GGA-PBEsol predicts that a neutral Al-on-As antisite (AlAs) (next to 1 Al and 3 Ga) in GaAlNAs (space group Cm) (36-atom supercell) has an average nearest-neighbor outward relaxation at the defect site of -0.004 Å and a max. displacement of host atoms of 0.404 Å. r²SCAN+SOC predicts that PdAu₃In₃Sn₃ (space group P3m1) (remark: doubtful) has a density of electronic states g(E) within roughly 0.4 eV on either side of the Fermi level of 0.309 states/eV per atom. optB88-vdW predicts that a neutral Ag-on-Al antisite (AgAl) in AgAuAl₂O₄ (space group P6̄m2) (32-atom supercell) has a net spin magnetisation per cell of 0.060 Bohr magnetons and a max. atomic spin moment ms of 0.022 Bohr magnetons. r²SCAN predicts that Mg2Pd2Ga3 (space group C2/m) has an atomic volume of 17.0 Å^3/atom.